H2 adsorbed on Al/Sc-terminated Al3Sc(111) precovered with 13.8 N per nm², 1.16 nm² cell by r2SCAN+rVV10//rev-vdW-DF2 (remark: the same calculation in rev-vdW-DF2 missed its lab check on clean surfaces; the surface itself rearranges; the layer rearranges into a lower form than its reference; the layer is metastable) => binding energy to the surface (negative if bound) -0.08 eV
alpha-Al2O3 (R-3c), Ga on Al's site next to a vacancy of O, charge 0, atom: O with 3 Al at 1.83 to 1.93 Å and 1 Ga at 2.17 Å, 2.2 Å from the defect by HSE06 ΔSCF on r2SCAN geometries (remark: such values missed their lab check) => binding-energy shift of the O 1s photoemission peak from its position in the defect-free material -0.49 eV
amorphous In-Ga-Zn-O (In:Ga:Zn = 1:4:1), O atom (bonded to 2 Ga and 1 Zn; 2.52 Å from the defect) at an O vacancy holding one H (charge +1; as H on metal; the missing O was bonded to 3 Ga; nearest metals Ga at 1.8 Å, Ga at 2.0 Å, Ga at 2.1 Å, Ga at 2.8 Å and Ga at 3.4 Å) by LAK on r2SCAN geometries (remark: such values missed their lab check; a learned potential made the glass) => C_Q(¹⁷O) 5.09 MHz
low-density a-InGaZnO4 model with ρ = 4.75 g·cm⁻³, Zn atom (bonded to 4 O; 2.99 Å from the defect) at an O vacancy (charge 0; the missing O was bonded to 1 In, 1 Ga and 2 Zn; nearest metals Zn at 2.1 Å, Ga at 2.2 Å, In at 2.3 Å, Zn at 2.4 Å and Zn at 3.0 Å) by r²SCAN (remark: such values missed their lab check; a learned potential made the glass) => ⁶⁷Zn quadrupole coupling C_Q (eQV_zz/h) 30.4 MHz, η (EFG) 0.46
Mo (Im-3m), solute Co on the (110) surface, unreconstructed, with the step along [1-11], on the vicinal (5 4 -1) surface with terraces 11.5 Å wide, one Co per 8.1 Å of step, with Co in place of a top-layer Mo atom in the terrace's middle by GGA-PBEsol => height h above the ideal (unrelaxed) terrace -0.32 angstrom, shortest cobalt-molybdenum distance 2.47 angstrom
amorphous ternary oxide containing indium and zinc in a mole ratio of 1 to 5, In atom (bonded to 6 O at 2.10 to 2.39 Å), undefected host, quenched structure no. 2 by r2SCAN with semicore states (remark: such values missed their lab check, which had only other elements; a learned potential made the glass) => ¹¹⁵In nuclear quadrupole coupling constant (C_Q) 156 MHz
amorphous ternary oxide containing indium and zinc in a mole ratio of 1 to 3, Zn atom (bonded to 4 O; 3.85 Å from the defect) at an O vacancy holding one H (charge -1; as H on metal; the missing O was bonded to 1 In and 3 Zn; nearest metals Zn at 1.9 Å, Zn at 2.0 Å, Zn at 2.1 Å, In at 2.1 Å and Zn at 3.0 Å) by r²SCAN (remark: such values missed their lab check; a learned potential made the glass; it may ionize in a larger cell; metals trap two of the electrons, and in HSE06 such forms are almost never as stable as charge +1) => ⁶⁷Zn quadrupole coupling C_Q (eQV_zz/h) 34.8 MHz, η (EFG) 0.69
gas-phase electron-impact dissociative ionization ZrCl4 + e⁻ → Cl⁺ + ZrCl3 + 2e⁻ by B2GP-PLYP-D3(BJ)//ωB97X-D3(BJ) (remark: not checked against measurements) => thermodynamic threshold (T = 0 K) 17.82 eV